Calculated properties

- tetragonal Pd2Au2Zn (I4/mmm): DFT (PBEsol) N(E) within ~0.2 eV of EF 0.266 states/eV per atom, polycrystalline shear modulus in the Voigt-Reuss-Hill approximation 46.54 GPa, VRH Young's modulus 128.4 GPa, elastic tensor component C11 227.8 GPa, elastic tensor component C12 136.7 GPa, elastic tensor component C13 165.9 GPa
- tetragonal BaMg4Pb2Si (P4/mmm): HSE06 hybrid DFT N(E) within ~0.2 eV of EF 0.196 states/eV per atom, polycrystalline shear modulus in the Voigt-Reuss-Hill approximation 26.35 GPa, VRH Young's modulus 65.44 GPa, elastic tensor component C11 77.06 GPa, elastic tensor component C12 22.44 GPa, elastic tensor component C13 28.84 GPa
- trigonal CdSn2Se2Te (P3m1): MS2 N(E) within ~0.2 eV of EF 0.033 states/eV per atom
- trigonal Hf3C2N (P-3m1), +1.8% shear deformation between [0001] and [1-100]: r2SCAN+SOC N(E) within ~0.2 eV of EF 0.148 states/eV per atom, E_strain 2.431 meV per atom, shear stress τ 3.623 GPa
- rhombohedral Ta3Mo3Sb2 (R32): TM N(E) within ~0.2 eV of EF 0.517 states/eV per atom
- rhombohedral Ti2WAl3 (R-3m): r2SCAN+SOC N(E) within ~0.2 eV of EF 0.669 states/eV per atom
- cubic NbPt3 (Pm-3m), lattice parameters set to NbRh3 values: HSE06 hybrid DFT N(E) within ~0.2 eV of EF 0.960 states/eV per atom, Fermi-surface average of vF 3.473 10⁵ m/s
- tetragonal TaCuZn2 (P4mm): DFT-LDA N(E) within ~0.2 eV of EF 0.394 states/eV per atom, Fermi-surface average of vF 6.472 10⁵ m/s
- tetragonal TiSnTe (P4/nmm): r2SCAN meta-GGA N(E) within ~0.2 eV of EF 0.374 states/eV per atom, direction-averaged Drude plasma frequency 1.732 eV, ωp (basal plane) 2.083 eV, c-axis Drude plasma frequency 0.563 eV, mean ρ0 × λ over crystal directions 54.62 10⁻¹⁶ Ω m², (ρλ)_ab 38.27 10⁻¹⁶ Ω m²
- CaYRu2Si2 (P4mm): r2SCAN+SOC N(E) within ~0.2 eV of EF 0.528 states/eV per atom
- trigonal ScPd2AgGa2 (P-3m1): HSE06 hybrid DFT N(E) within ~0.2 eV of EF 0.335 states/eV per atom
- cubic Ca3MgO (Pm-3m), lattice parameters set to Ba3MgO values: DFT (PBEsol) N(E) within ~0.2 eV of EF 0.593 states/eV per atom, direction-averaged Drude plasma frequency 3.663 eV, mean ρ0 × λ over crystal directions 20.36 10⁻¹⁶ Ω m²